First-principles data

Formula  Space group  System  Functional  Remark  Result
MoCrY<sub>2</sub>CSi<sub>2</sub>  No. 8  substitutional W impurity at the Cr site, 1 of 4 replaced  r²SCAN  -  substitution energy -0.2 eV
Zn<sub>7</sub>NiY<sub>2</sub>  No. 115  neutral Zn self-interstitial, 30-atom supercell, referenced to the pure elements  HSE06  doubtful: it includes the strain energy of another functional's geometry  defect formation energy 0.6 eV
Al<sub>3</sub>Ru<sub>6</sub>NbTi<sub>2</sub>  No. 12  neutral Al vacancy defect (site 2 of 2), periodic cell with 24 atoms  WC  -  density of states within about 0.4 eV of the Fermi level 0.804 states/eV per atom
wurtz-stannite CdCu<sub>2</sub>SiS<sub>4</sub>  -  substitutional Rh impurity at the Cd site, 1 of 4 replaced  WC  -  net spin moment of the cell 1 μB; largest spin moment on one atom 0.567 μB